Simulation summary

| crystal | case | theory | remark | result |
|---|---|---|---|---|
| CH3OH adsorbed on Ru(10-15) precovered with 2.2 tmm per nm² | 1.35 nm² cell, tmm: trimethylenemethane | r2SCAN+rVV10//rev-vdW-DF2 | the same calculation in rev-vdW-DF2 missed its lab check on clean surfaces; the layer rearranges into a lower form than its reference; the layer has a lower arrangement that the search missed; the search may have missed a lower arrangement of the layer | energy of adsorption (negative = exothermic) -0.93 eV; change in adsorption energy relative to the clean surface (positive = weaker binding) 0.26 eV |
| RhCl(CO)2(ads) on NH-precovered Rh(211) with a NH areal density of 7.5 × 10^14 cm⁻² | in-plane cell area 1.07 nm² | rev-vdW-DF2 | this method missed its lab check on clean surfaces; the layer rearranges into a higher form than its reference, and a lower one may exist; an adsorbed state may be short-lived | energy of adsorption (negative = exothermic) -3.11 eV |
| (CH3)3CNH2(ads) on CH2CHCH2-precovered Mo(110) with a CH2CHCH2 areal density of 2.7 × 10^14 cm⁻² | in-plane cell area 1.12 nm² | RPBE//rev-vdW-DF2 | the same calculation in rev-vdW-DF2 missed its lab check on clean surfaces | energy of adsorption (negative = exothermic) 0.35 eV; change in adsorption energy relative to the clean surface (positive = weaker binding) 0.71 eV |
| CH3CH2OH_ad on the iridium (111) facet already bearing Cp ligands at a surface density of 1.9 nm⁻² | in-plane cell area 1.61 nm² | r2SCAN+rVV10//rev-vdW-DF2 | the same calculation in rev-vdW-DF2 missed its lab check on clean surfaces; the layer has a lower arrangement that the search missed | energy of adsorption (negative = exothermic) -0.86 eV |
| AlH2(N(CH3)2) adsorbed at the Al-terminated (100) face of NiAl | - | rev-vdW-DF2 | this method missed its lab check | energy of adsorption (negative = exothermic) -3.09 eV; energy of formation from Al(s), CH4(g), NH3(g) and H2(g) -0.72 eV |